Computed values

Q: What does DFT (r2SCAN) give for Y2MgAg6 [C2/m]?
A: The Bader volume averaged over Y sites is 15.6 Å3, the Bader volume averaged over Mg sites is 7.1 Å3 and the Bader volume averaged over Ag sites is 24.2 Å3.